Q: What does r2SCAN give for SrPt6B4 in P-3m1?
A: The worst-axis ρ_0λ is 18.5 ×10⁻¹⁶ Ω m².